CAM-B3LYP gives cristobalite-type boron orthophosphate (on the r2SCAN structure) a calculated band gap of 12.76 eV.